Q: What does harmonic transition-state theory on r²SCAN+rVV10//rev-vdW-DF2 give for the Langmuir–Hinshelwood step SiH4* + Cl* → SiH3* + HCl* on the (110) surface of Mo precovered with 8.9 Cl per nm² (surface cell area 1.12 nm²) (remark: the same calculation in rev-vdW-DF2 missed its lab check on clean surfaces' barriers; the layer rearranges into a higher form than its reference, and a lower one may exist; a lower path, on which other bonds change too, may exist; only an estimate, as no saddle converged)?
A: The log10(k_rev/s⁻¹) at 300 °C, per site at unit coverages is 1.0.

Task: estimate the harmonic transition-state theory on r²SCAN+rVV10//rev-vdW-DF2 result for the surface reaction HCl(ads) → Cl(ads) + H(ads) on tetragonal MoSi2(112) (Si-terminated, F precoverage 9.7 nm⁻²) (surface cell area 1.24 nm²) (remark: the same calculation in rev-vdW-DF2 missed its lab check on clean surfaces' barriers; the surface itself rearranges; the layer rearranges into a higher form than its reference, and a lower one may exist; may include a further rebuilding of the surface).
Answer: log10(k_rev/s⁻¹) at 300 °C, per site at unit coverages 3.5

Task: estimate the harmonic transition-state theory on RPBE//rev-vdW-DF2 result for the reaction SiHF2* → SiHF* + F* on Ru(0001) (remark: a bond is so stretched that an adsorbate may be little more than its pieces; further bonds break past the saddle).
Answer: log10(k_rev/s⁻¹) at 300 °C, per site at unit coverages 9.9